DFT results

| formula | system | theory | remark | result |
|---|---|---|---|---|
| pristine Mo(110) | ordered monolayer of the phosphonic acid C12H27O3P (R-PO(OH)2 → RPO3H* + ½ H2, R = dodecyl) | r2SCAN+rVV10 on rev-vdW-DF2 geometries | this kind of calculation missed its lab check | energetically most favorable coverage on a per-molecule basis (out of 3.58, 4.09 and 4.77) 4.77 molecules/nm² |
| pristine Cu(111) | ordered monolayer of the phosphonic acid C18H39O3P (R-PO(OH)2 → RPO3* + H2, R = octadecyl) | BEEF-vdW on rev-vdW-DF2 geometries | this kind of calculation missed its lab check; at one density or more, includes a rearrangement of the surface | energetically most favorable coverage on a per-molecule basis (out of 3.64, 4.55 and 5.21) 4.55 molecules/nm² |
| bare Co(0001) | ordered monolayer of the phosphonic acid C6H7O3P (R-PO(OH)2 → RPO3* + H2, R = phenyl) | optB88-vdW on rev-vdW-DF2 geometries | this kind of calculation missed its lab check | energetically most favorable coverage on a per-molecule basis (out of 3.17, 3.81 and 4.76) 4.76 molecules/nm² |
| bare (001) surface of the monoclinic polymorph of HfO<sub>2</sub> | ordered monolayer of the amine C10H6F17N (R-NH2 → RNH2*, R = 1H,1H,2H,2H-perfluorodecyl) | r2SCAN+rVV10 on rev-vdW-DF2 geometries | this kind of calculation missed its lab check; at one density or more, includes a rearrangement of the surface | energetically most favorable coverage on a per-molecule basis (out of 1.9, 2.53 and 3.79) 2.53 molecules/nm² |
| hydroxyl-covered (0001) plane of α-phase Al<sub>2</sub>O<sub>3</sub> with 15.3 × 10¹⁴ bridging OH groups per cm² | ordered monolayer of the aminosilane C10H17NSi (O-H* + R-SiMe2(NMe2) → O-SiMe2R* + HNMe2, R = phenyl) | rev-vdW-DF2 | this kind of calculation missed its lab check; at one density or more, includes a rearrangement of the surface | energetically most favorable coverage on a per-molecule basis (out of 2.04, 2.56 and 3.41) 2.04 molecules/nm² |
| bare Ru(0001) | ordered monolayer of the carboxylic acid C11H5F17O2 (R-COOH → RCOO* + ½ H2, R = 1H,1H,2H,2H-perfluorodecyl) | rev-vdW-DF2 | this kind of calculation missed its lab check | energetically most favorable coverage on a per-molecule basis (out of 2.27, 2.65 and 3.17) 2.65 molecules/nm² |
| pristine W(110) | ordered monolayer of the amine C4H11N (R-NH2 → RNH2*, R = butyl) | rev-vdW-DF2 | this kind of calculation missed its lab check | energetically most favorable coverage on a per-molecule basis (out of 3.54, 4.04 and 4.72) 3.54 molecules/nm² |
| bare monoclinic WO3(001) | ordered monolayer of the carboxylic acid C12H24O3 (R-COOH → RCOO* + H*, R = 11-hydroxyundecyl, H* on a surface anion) | optB88-vdW on rev-vdW-DF2 geometries | this kind of calculation missed its lab check; at one density or more, protons moved, so the layer isn't quite the equation's product | optimal packing density in terms of energy per molecule, comparing 1.84 and 3.69 3.69 molecules/nm² |